When Sn diffusion along the coincidence interface between Ru (0001) and the Ti-terminated (111) face of TiN (matched at 16:13 surface cells, rotated by 13.9°, TiN strained by 0.3% and 0.3%) is calculated with PBEsol (remark: the same calculation in r2SCAN missed its lab check; an idealized interface), the Sn_Ru–V_Ru pair migration barrier along [2$\bar{1}$$\bar{1}$0] is 2.54 eV and the Sn_Ru–V_Ru pair migration barrier along [01$\bar{1}$0] is 2.54 eV.